First-principles data

compound	symmetry	case	theory	remark	result
2H-MoS2	P63/mmc	Ta on Mo's site next to interstitial H, 2H polytype, at the measured lattice, charge 0, C2v symmetry, local vibrational mode: the 3rd highest of 4	r2SCAN	-	harmonic frequency 718 1/cm; wavenumber ν̃ in the harmonic approximation for ²H on the defect's H site 522 1/cm
solution-phase equilibrium [Sc(C5H7O2)(H2O)5]²⁺ ⇌ [Sc(C5H7O2)(OH)(H2O)3]⁺ + H⁺ + H2O (solvent: water)	-	ligand, in any protonation state: acetylacetonate	r2SCAN-D4/SMD//B3LYP-D4 with no outer waters and a literature proton hydration energy	the same calculation in ωB97M-V/SMD missed its lab check; the method's mean absolute error on like measurements is 4.0 log units	pKa value at 25 °C 1.6
amorphous In-Ga-O with In:Ga = 1:1	-	O atom (bonded to 4 In; to 3 In without the defect; 2.94 Å from the defect) at interstitial H (charge -1; as H on metal; nearest metals In at 1.8 Å, In at 2.1 Å, In at 3.1 Å, Ga at 3.3 Å and Ga at 3.3 Å)	LAK on r2SCAN geometries	such values missed their lab check; a learned potential made the glass; usually not the lowest form at this charge; includes a lasting rearrangement of the glass	¹⁷O quadrupole coupling constant (C_Q) -3.89 MHz
polar orthorhombic (Pca21) Hf0.5Zr0.5O2 with Y on 9.38% of the cation sites and V on 9.38% of the cation sites	-	stress-free, one quasi-random Hf13Zr13Y3V3O64 cell, single domain, axis 1 the long one and 3 along the polarization as counted from fluorite	LDA	not checked against measurements	elastic stiffness constant C44 67 GPa; elastic stiffness constant C55 48 GPa; elastic stiffness constant C66 78 GPa
lone W atom adsorbed on Cu(111) with both in-plane lattice constants expanded by 1.5%	-	-	transition-state theory on r2SCAN+rVV10	not checked against measurements; only a scale, as the barrier is under 3 kT	hopping rate per path in the easiest direction at 25 °C 6.2e+11 s⁻¹; hopping rate per path in the easiest direction at 100 °C 7.2e+11 s⁻¹; hopping rate per path in the easiest direction at 250 °C 8.7e+11 s⁻¹; hopping rate per path in the easiest direction at 400 °C 9.7e+11 s⁻¹
β-Si3N4(0001) with 6.0 NH2/nm² and 6.0 NH/nm²	-	band of the rock of CH3 bonded to N (mixed with the antisymmetric deformation of CH3 bonded to N; the highest in wavenumber of 3 such; 2 modes per cell) at the reacting site before the step N-Hf(NH2)(NMe2)2* + NH3 → N-Hf(NH2)2(NMe2)* + HNMe2 (earlier: Hf(NMe2)4 binds at N-H and loses NMe2 as HNMe2, then NH3 replaces the grafted group's NMe2 with NH2, releasing HNMe2), cell area 1.5 nm²	r2SCAN+rVV10	-	portion of the band attributable to the stated motion 69 %
cubic diamond (carbon)	-	vacancy–B defect pair (Va_C–B_C), total spin moment of 2 μB in the -1 charge state and 1 μB in the -2 charge state	DD-r2SCAN	the pair isn't bound at some charges; from an extrapolated curve; such barriers missed their lab check, and real ones can be far lower	classical barrier to electron trapping by the defect in charge state -1, from configuration-coordinate curves 1.29 eV
monoclinic hafnium oxide	P21/c	S–In defect pair (S_O–In_Hf), charge 0, spin 1/2, on the O site with 3 Hf at a mean 2.08 Å, about C1 symmetry, nucleus: O with 4 Hf at 2.15 to 2.24 Å, 2.85 Å from the atom with the most spin	r2SCAN on HSE06 geometries	this charge is never the stable one	¹⁷O NQCC -0.61 MHz; spin density integrated over the atom's Voronoi cell 0.043 electrons
Ga2O3 in the amorphous state	-	Ga atom (bonded to 4 O; 3.74 Å from the defect) at an O vacancy (charge +2; the missing O was bonded to 3 Ga; nearest metals Ga at 1.6 Å, Ga at 2.5 Å, Ga at 2.7 Å, Ga at 3.2 Å and Ga at 3.3 Å)	r2SCAN	not checked against measurements; a learned potential made the glass; without the cell's charged background, about 0.2 eV higher per unit of positive charge; with the core hole its sign may differ	initial-state ΔBE(Ga 1s) vs. the Ga mean in the defect-free film 0.30 eV; initial-state Ga 1s core-level shift (CLS) from the same atom's binding energy in the pristine structure 0.30 eV
a single Pt adatom on bare InP(110)	-	including any reaction with the surface	HSE06+D3(BJ)//r2SCAN+rVV10	the same calculation in r2SCAN+rVV10 missed its lab check; an atom lies within the surface; it reacts with the surface, and a lower structure may well be missing	adsorption energy relative to the isolated gas-phase atom (positive = exothermic) 5.21 eV
otherwise H-covered Si(001)-2×1	-	band of the Ge-B stretch of BH2 bonded to Ge and Si (mixed with the wag of BH2 bonded to Ge and Si; bend of SiH bonded to B and two Si; the higher in wavenumber of 2 such; one mode per cell) at the reacting site after the step BH3(g) → BH2* + H* (at the two atoms of one dimer (bare Si and bare Ge)), 2.4 nm² cell	PBEsol	other bonds also changed, which the equation doesn't show; the product may have lower forms	harmonic vibrational frequency 584 1/cm
HCOOH on Ir(111) with 1.9 preadsorbed MeCp ligands per nm²	-	surface cell area 1.61 nm²	r2SCAN+rVV10//rev-vdW-DF2	the same calculation in rev-vdW-DF2 missed its lab check on clean surfaces; the clean surface's cell may differ in width	ΔE_ads relative to the clean surface (positive = weaker adsorption) 0.14 eV
Pca2₁ Hf0.5Zr0.5O2 with Sc on 12.5% and Mo on 6.25% of the cation sites	-	zero stress, single Hf13Zr13Sc4Mo2O64 SQS, homogeneous polarization switching via Pbcm, O ions crossing the cation planes	PBEsol	the same calculation in r2SCAN+rVV10 missed its lab check; real films switch at far lower fields	intrinsic coercive field from max. dE/dP along the path, forward switching 17.1 MV/cm; Ec,int from the path's maximum slope, backward direction 16.6 MV/cm
amorphous InGaZnO4 (cooled at 270 K/ps)	-	Ga atom (neighbours O at 1.78, 1.83 and 1.88 Å; H at 2.08 Å; nearest metal In at 2.72 Å; 2.08 Å from the defect) at an O vacancy holding one H (charge 0; as H on metal; the missing O was bonded to 2 In and 1 Ga; nearest metals In at 2.0 Å, In at 2.1 Å, Ga at 2.2 Å, Ga at 3.4 Å and In at 3.5 Å)	HSE06 on r2SCAN geometries	not checked against measurements; a learned potential made the glass; the structure isn't a minimum in HSE06; this method's Ga and In couplings were 30 to 70% too small in two measured radicals; the isotropic part lacks core polarization; this form is never the stable one in HSE06	Ga-69 isotropic HFCC 486 MHz; smallest-magnitude principal value of the ⁶⁹Ga hyperfine tensor 448 MHz; principal ⁶⁹Ga hyperfine coupling constant of intermediate magnitude 454 MHz; largest-magnitude principal component of the gallium-69 hyperfine interaction 556 MHz
gas-phase dissociative ionization e⁻ + BMe2(hfac) → BMe(hfac)⁺ + CH3 + 2 e⁻	-	hfac: hexafluoroacetylacetonato	PBE0-D3(BJ)//ωB97X-D3(BJ)	not checked against measurements	thermochemical threshold at 0 K 9.20 eV
sinoite (disilicon dinitride oxide)	-	Cr substitutional on Si, charge 0, spin 1, about C1 symmetry, nucleus: Si with 1 O at 1.62 Å and 3 N at 1.71 to 1.73 Å, 2.98 Å from the atom with the most spin, mean of 3 alike	r2SCAN on HSE06 geometries	-	spin density integrated over the atom's Voronoi cell 0.009 electrons